DFT results

## Cs₂PtI₄Cl₂ [No. 139]
r2SCAN+rVV10 results
net magnetic moment: 0.00 μB per atom

## thorium zinc germanide (Th₆ZnGe₂) [No. 140]
DFT (r2SCAN) results
net magnetic moment: 0.00 μB per atom

## potassium ruthenium oxide (K₃RuO₄) [No. 2]
DFT (r2SCAN) results
net magnetic moment: 0.38 μB per atom

## calcium aluminum silicide (Ca₂AlSi₂) [No. 127]
DFT (r2SCAN) results
net magnetic moment: 0.00 μB per atom

## CaSiH₆ [No. 148]
DFT (PBE) results
net magnetic moment: 0.00 μB per atom

## cesium sodium bromide (Cs₂NaBr₃) [No. 47]
r2SCAN+rVV10 results
net magnetic moment: 0.00 μB per atom

## sodium thallium vanadium oxide (Na₂TlVO₄) [No. 121]
r2SCAN+rVV10 results
net magnetic moment: 0.00 μB per atom

## V4AsCl5 [C2/m]
DFT (r2SCAN) results
net magnetic moment: 0.00 μB per atom

## rubidium nickel vanadium chloride (Rb₂NiVCl₆) [No. 225]
DFT (PBE) results
net magnetic moment: 0.00 μB per atom

## lutetium nickel phosphide (LuNi₅P₃) [No. 63]
DFT (r2SCAN) results
net magnetic moment: 0.00 μB per atom

## MnFe₂O₂F₄ [No. 60]
r2SCAN+U+rVV10 results
net magnetic moment: 0.00 μB per atom

## yttrium gold silicide (YAuSi) [No. 194]
DFT (PBE) results
net magnetic moment: 0.00 μB per atom

## chromium beryllium boride (CrBeB) [No. 189]
DFT (PBE) results
net magnetic moment: 0.00 μB per atom

## cesium vanadium fluoride (Cs₂VF₆) [No. 63]
DFT (r2SCAN) results
net magnetic moment: 0.11 μB per atom

## cubic perovskite cesium calcium hydride
r2SCANh results
net magnetic moment: 0.00 μB per atom

## Ba-Au-Tl compound Ba₄Au₃Tl [No. 229]
DFT (PBE) results
net magnetic moment: 0.00 μB per atom

## EuMgPBr [No. 166]
r2SCAN+rVV10 results
remark: the magnetic order is undecided
net magnetic moment: 1.75 μB per atom

## Cu2CrSe4 [P-42m]
r2SCAN+rVV10 results
net magnetic moment: 0.00 μB per atom

## Ra2LaTaO6 [I4/m]
r2SCANh results
net magnetic moment: 0.00 μB per atom

## radium praseodymium oxide (Ra₃Pr₄O₉) [No. 146]
DFT (r2SCAN) results
remark: 4f moments left out
net magnetic moment: 0.00 μB per atom

## La₂FeO₂S₂ [No. 72]
DFT (r2SCAN) results
net magnetic moment: 0.00 μB per atom

## lanthanum nickel iron oxide (La₂NiFeO₆) [No. 12]
PBE+U results
net magnetic moment: 0.00 μB per atom

## ScTiSi2 [Pmn21]
DFT (r2SCAN) results
net magnetic moment: 0.00 μB per atom

## strontium lanthanum telluride (SrLaTe₂) [No. 62]
DFT (PBE) results
net magnetic moment: 0.00 μB per atom

## NdAc [P4/mmm]
DFT (r2SCAN) results
remark: 4f moments left out
net magnetic moment: 0.00 μB per atom

## lithium magnesium indium phosphide (LiMgIn₂P₃) [No. 119]
DFT (r2SCAN) results
net magnetic moment: 0.00 μB per atom

## Mg-Zr-Nb compound MgZr₃Nb₆ [No. 99]
DFT (r2SCAN) results
net magnetic moment: 0.00 μB per atom

## Sr2TaMoO6 [I4/m]
DFT (r2SCAN) results
net magnetic moment: 0.00 μB per atom

## Tl₃BrF₂ [No. 63]
HSEsol results
net magnetic moment: 0.00 μB per atom

## scheelite-type RbOsO₄
DFT (r2SCAN) results
net magnetic moment: 0.00 μB per atom

## Ba-Sr-Ca-Sn compound BaSrCa₂Sn₂ [No. 31]
DFT (PBE) results
net magnetic moment: 0.00 μB per atom

## Cr₂SiO₆ [No. 136]
DFT (r2SCAN) results
net magnetic moment: 0.44 μB per atom